TASK gives V_O–N complex near the a-HfO<sub>2</sub>/a-SiO<sub>2</sub> interface (5.5 Å into the amorphous HfO2 from interface 1) (remark: one site in one model; a metastable level in HSE06; the same calculation in HSE06 missed its lab check) a thermodynamic transition level ε(+1/0) relative to the valence band maximum of amorphous HfO<sub>2</sub> of 1.22 eV. HSE06 gives oxygen interstitial close to the amorphous HfO<sub>2</sub>/amorphous InGaZnO<sub>4</sub> interface (3.2 Å into the amorphous HfO2 from interface 2, bonded to 1 Hf + 1 O at charge +2, bonded to 1 Ga + 2 In + 1 Zn at charge -2) (remark: one site in one model; the defect moves or rebonds away from this site; not converged with the cell's size; its depth differs with its charge; this method missed its lab check) a thermodynamic transition level ε(0/-2) relative to the valence band maximum of amorphous HfO<sub>2</sub> of 1.31 eV and a thermodynamic transition level (0/-2), energy below the conduction band minimum of amorphous HfO<sub>2</sub> of 4.24 eV. HSE06 predicts that oxygen interstitial close to the amorphous HfO<sub>2</sub>/amorphous In<sub>2</sub>O<sub>3</sub> interface (6.9 Å into the amorphous In2O3 from interface 1, bonded to 2 O at charge +2, bonded to 4 In at charge -2) (remark: one site in one model; a metastable level; the glass itself may hold the carrier; its depth differs with its charge; this method missed its lab check) has a thermodynamic transition level ε(+1/0) relative to the valence band maximum of amorphous HfO<sub>2</sub> of 1.49 eV, a thermodynamic transition level (+1/0), energy below the conduction band minimum of amorphous HfO<sub>2</sub> of 4.06 eV, a thermodynamic transition level ε(-1/-2) relative to the valence band maximum of amorphous In<sub>2</sub>O<sub>3</sub> of 1.20 eV, a thermodynamic transition level (-1/-2), energy below the conduction band minimum of amorphous In<sub>2</sub>O<sub>3</sub> of 0.84 eV, a thermodynamic transition level ε(-1/-2) relative to the valence band maximum of amorphous HfO<sub>2</sub> of 1.38 eV and a thermodynamic transition level (-1/-2), energy below the conduction band minimum of amorphous HfO<sub>2</sub> of 4.17 eV. r2SCAN gives oxygen interstitial close to the amorphous HfO<sub>2</sub>/amorphous Al<sub>2</sub>O<sub>3</sub> interface (5.1 Å into the amorphous Al2O3 from interface 2, bonded to 2 O at charge +2, bonded to 3 Al at charge -2) (remark: one site in one model; the glass itself may hold the carrier; includes a wider rearrangement of the stack; the defect moves or rebonds away from this site; not converged with the cell's size; the same calculation in HSE06 missed its lab check) a thermodynamic transition level ε(0/-2) relative to the valence band maximum of amorphous HfO<sub>2</sub> of 0.48 eV.